DFT results

When the reaction OH(surface) + HBr(g) → Br(surface) + H2O(g) on hydroxylated monoclinic HfO2(001) with a bridging OH coverage of 7.6 per nm², in which 7.6 OH per nm² have been replaced by Br (in-plane supercell area: 1.05 nm2) is calculated with HSE06//r²SCAN+rVV10 (remark: not checked against measurements), the mean reaction energy (from zero up to this coverage) is 0.27 eV and the mean reaction energy (from 5.7 per nm² up to this coverage) is 0.77 eV. We ran HSE06//r²SCAN+rVV10 on the reaction H(surface) + HBr(g) → Br(surface) + H2(g) on Si(111) with one H on every top Si atom after H→Br exchange of 0.9 per nm² (in-plane supercell area: 1.15 nm2) (remark: r2SCAN+rVV10 missed its lab check on metals) and found that its mean reaction energy (from zero up to this coverage) is -0.73 eV. We ran r²SCAN+rVV10 on the reaction H2S(g) → S(surface) + H2(g) on clean Al(111) surface after uptake of 10.9 S atoms/nm² (in-plane supercell area: 0.83 nm2) (remark: this method missed its lab check; a rebuilt layer, which a real surface needn't reach) and found that its mean reaction energy (from zero up to this coverage) is -1.76 eV. When the reaction NH2(surface) + HCl(g) → Cl(surface) + NH3(g) on AlN(10-10), with one NH2 on each top Al and one H on each top N, after replacing 4.3 NH2 per nm² by Cl (0.93 nm² cell) is calculated with r²SCAN+rVV10 (remark: not checked against measurements), the mean reaction energy (from zero up to this coverage) is -0.98 eV and the mean reaction energy (from 2.2 per nm² up to this coverage) is -0.93 eV. When the reaction H(g) → H(surface) on clean Cu(100) surface after uptake of 7.9 H atoms/nm² (in-plane supercell area: 1.01 nm2) is calculated with RPBE//r²SCAN+rVV10 (remark: r2SCAN+rVV10 missed its lab check; a rebuilt layer, which a real surface needn't reach), the mean reaction energy (from zero up to this coverage) is -2.33 eV. When the reaction H2O(g) → O(surface) + H2(g) on 2×1 dimer-reconstructed (100) face of Si0.5Ge0.5, with one Cl bonded to each dimer atom, once it has adsorbed 0.8 × 10¹⁴ O cm⁻² (in-plane supercell area: 1.23 nm2) is calculated with HSE06//r²SCAN+rVV10 (remark: r2SCAN+rVV10 missed its lab check on metals; a rebuilt layer, which a real surface needn't reach; one random arrangement of the alloy), the mean reaction energy (from zero up to this coverage) is -0.86 eV. We ran r²SCAN+rVV10 on the reaction S(g) → S(surface) on clean Mo(110) surface after uptake of 7.2 S atoms/nm² (in-plane supercell area: 0.84 nm2) (remark: this method missed its lab check) and found that its mean reaction energy (from zero up to this coverage) is -6.25 eV. We ran r²SCAN+rVV10 on the reaction H2O(g) → O(surface) + H2(g) on O adsorbed on clean Ge(100)-p(2×2) with tilted dimers, 12.5 atoms/nm² (in-plane supercell area: 1.28 nm2) (remark: this method missed its lab check on metals; a rebuilt layer, which a real surface needn't reach) and found that its mean reaction energy (from zero up to this coverage) is -0.30 eV. When the reaction 1/2 Cl2(g) → Cl(surface) on clean Ir(111) surface after uptake of 7.9 Cl atoms/nm² (in-plane supercell area: 0.76 nm2) is calculated with rev-vdW-DF2//r²SCAN+rVV10 (remark: r2SCAN+rVV10 missed its lab check), the mean reaction energy (from zero up to this coverage) is -1.62 eV and the mean reaction energy (from 5.2 per nm² up to this coverage) is -1.52 eV. We ran r²SCAN+rVV10 on the reaction 2 N(surface) + 3 H2O(g) → 3 O(surface) + 2 NH3(g) on β-Si3N4(10-10) slab whose bare face has undergone 2.3 (2 N → 3 O) substitutions per nm² (in-plane supercell area: 1.32 nm2) (remark: not checked against measurements; a rebuilt layer, which a real surface needn't reach) and found that its mean reaction energy (from zero up to this coverage) is -7.18 eV and its mean reaction energy (from 1.5 per nm² up to this coverage) is -6.75 eV.